Computed values

1. Zn<sub>2</sub>Rh<sub>4</sub>TiGe (space group P4/mmm, tetragonal), point defect Si<sub>Ge</sub>, 1 in 4: r2SCAN meta-GGA lattice constant a 4.205 Å, c-axis lattice parameter 6.116 Å, average nearest-neighbor distance at the 8-coordinate dopant site 2.546 Å, relative variation of the volume per atom -0.571 %
2. TiMg (space group P4/nmm, tetragonal), point defect Mn<sub>Mg</sub>, 1 in 18: r2SCAN meta-GGA (remark: doubtful) net spin magnetisation per cell 3.485 μ_B
3. alpha-spodumene (AlLiSi<sub>2</sub>O<sub>6</sub>), (001) facet, 9.8 Å film: r2SCAN meta-GGA valence band maximum below the vacuum level 6.53 eV
4. Ac2SiBr2, neutral Si-on-Br antisite in a sheet, 35-atom cell: HSE06 hybrid DFT (remark: doubtful: the k-mesh, or the interpolation on it, may be too coarse) computed largest energy gap near the Fermi level 0.666 eV